crystal, case, theory, relaxation volume (charge 0) [Å³], slope of the formation energy with tensile biaxial strain in the (001) plane (charge 0) [meV/%], "slope of the formation energy with tensile strain under uniaxial stress along [110] (charge 0, minimum over orientations) [meV/%]", "slope of the formation energy with tensile strain under uniaxial stress along [110] (charge 0, maximum over orientations) [meV/%]"
silicon (Si), "Ga-N pair (GaSi–NSi), lowest-energy structure taken separately for each charge", hybrid DFT (HSE06), -18.2, 140, 40, 91